At the rev-vdW-DF2 level, N(CH₃)₂(ads) → CH₃NCH₂(ads) + H(ads) on Si-terminated NiSi₂(111) (remark: this method missed its lab check) shows a forward barrier Ea,fwd, referenced to the adsorbed reactant of 0.97 eV. According to r²SCAN+rVV10//rev-vdW-DF2, the dissociation of adsorbed NH into adsorbed H and N on Al/Ni-terminated NiAl(110) (remark: the same calculation in rev-vdW-DF2 missed its lab check) has a forward barrier Ea,fwd, referenced to the adsorbed reactant of 1.78 eV. According to optB88-vdW//rev-vdW-DF2, the reaction CCO* → CO* + C* on Ir(111) precovered with 3.9 CO per nm² (cell cross-section 1.03 nm^2) (remark: the same calculation in rev-vdW-DF2 missed its lab check on clean surfaces' barriers) has a forward barrier Ea,fwd, referenced to the adsorbed reactant of 0.71 eV, a reverse barrier height, Eb,rev, from products at infinite separation on the surface of 1.19 eV and an ETS(covered) − ETS(clean), both relative to the gas phase of 0.34 eV. At the r²SCAN+rVV10//rev-vdW-DF2 level, C6* chain scission to CCCCC* and C* over Al-terminated Al₃Ti(110) (chain-C6: a chain of bare carbon atoms) (remark: the same calculation in rev-vdW-DF2 missed its lab check; the barrier may be too low, as DFT didn't follow the whole path) shows a forward barrier Ea,fwd, referenced to the adsorbed reactant of 1.43 eV.